- an O vacancy near the interface of amorphous Al2O3 on amorphous SiO2, 0.9 Å into the amorphous SiO2 from interface 1, total charge 0, reaction: Si-Si + HF → Si-F + H-Si: r²SCAN + harmonic transition-state theory (remark: one path at one site in one model; only H's modes are counted; no tunnelling; not checked against measurements) kinetic isotope effect on the forward rate, hydrogen over deuterium (at 125 °C) 3.8, kinetic isotope effect on the forward rate, hydrogen over deuterium (at 400 °C) 2.4, kinetic isotope effect on the reverse rate, hydrogen over deuterium (at 125 °C) 2.6, kinetic isotope effect on the reverse rate, hydrogen over deuterium (at 400 °C) 1.9
- α-gallium nitride, In–Li complex (In_{Ga}–Li_{Ga}), charge 0, spin 1, about C1 symmetry, nucleus: N with 3 Ga at 1.94 to 1.95 Å and 1 Li at 2.24 Å, 3.55 Å from the atom with the most spin: r²SCAN on HSE06 geometries quadrupole coupling eQVzz/h of ¹⁴N 3.07 MHz, net spin on the atom (in its Voronoi cell) 0.640 electrons
- BN (space group F-43m), vacancy of N next to interstitial H, charge +1, spin 1/2, about C3v symmetry, nucleus: B with 4 N at 1.55 to 1.59 Å, 4.3 Å from the atom with the most spin, mean of 3 alike: hybrid DFT (HSE06) quadrupole coupling eQVzz/h of ¹¹B 0.48 MHz, field-gradient asymmetry η 0.33, net spin on the atom (in its Voronoi cell) 0.008 electrons, net s spin on the atom (in its PAW sphere) 0.001 electrons, net p spin on the atom (in its PAW sphere) 0.004 electrons
- a 5-atom Sn cluster on bare CoSi2(111), ending in a Si-Co-Si trilayer, unreacted with the surface: r²SCAN+rVV10 (remark: this method missed its lab check; a larger cell may hold a lower, longer shape) energy of the heaped or upright form less the flat-lying form 0.86 eV